Computed values

ordered In0.5Al0.5P [P-4m2, tetragonal], Zr substituting for In by DD-RSH-CAM -> Zr–P nearest-neighbour bond length for charge +1 2.52 Å, displacement of Zr from the lattice site in charge state +1 0.02 Å, Zr–P nearest-neighbour bond length for charge -1 2.54 Å, displacement of Zr from the lattice site in charge state -1 0.01 Å